Computed values

formula & space group & theory & n(Ge 4s) per atom summed over filled states & E$_F$-referenced center of mass of the occupied Ge 4s partial DOS [eV] & n(Ge 4p) per atom summed over filled states & n(V 3d) per atom summed over filled states & E$_F$-referenced center of mass of the occupied V 3d partial DOS [eV] & n(S 3p) per atom summed over filled states \\
\hline
GeV$_2$S$_4$ & C2/m & r²SCAN & 1.8 & -7.01 & 1.8 & 3.7 & -2.05 & 4.6 \\